DFT results

baddeleyite TiO₂, at 16 GPa / GGA-PBEsol / hole conductivity effective mass (directional harmonic mean) 1.056 mₑ [measured: TiO2 (anatase, I41/amd) at ambient pressure: hole mass 0.8 m_e]